crystal & symmetry & method & remark & result \\
\hline
Cs1 Po2 Ti1 & No. 15 & r2SCAN+rVV10 & - & electron effective mass m* 1.60 m_0 \\
gallosilicate bromide sodalite (Na$_{4}$Ga$_{3}$Si$_{3}$O$_{12}$Br) & - & r2SCAN meta-GGA & - & electron effective mass m* 0.47 m_0 \\
C$_{11}$H$_{16}$ClNO$_{3}$ & No. 2 & r2SCAN+rVV10 & - & heat of formation -0.37 eV per atom \\
Bi1 Ca1 Sr1 & No. 129 & r2SCAN+rVV10 & - & electron population outside the atomic regions per formula unit 0.26 \\
La2Ir3ZnGe4 & P-4m2 & r2SCAN meta-GGA & - & D(E$_{F}$) 0.56 per eV per atom \\
Cu1 H1 O5 Pb1 V1 & No. 62 & r2SCAN meta-GGA & - & energy separation to the next valence band of the same spin 0.00 eV \\
Cu1 Ga1 & No. 191 & r2SCAN meta-GGA & metallic, and in good metals electrons carry most of the heat & B/G 2.18; longitudinal elastic wave velocity (v$_{l}$) 4.87 km s⁻¹; S-wave velocity V$_{S}$ 2.60 km s⁻¹; mean acoustic wave velocity 2.91 km s⁻¹; Debye temperature 350 K; amorphous limit of the lattice thermal conductivity 0.92 W/m-K \\
Au3 Ba2 Sn1 Zn4 & No. 115 & r2SCAN meta-GGA & - & lightness (L*) 84; CIE 1976 a* coordinate -1; CIELAB yellow-blue coordinate b* 1; chroma (C*$_{ab}$) 1 \\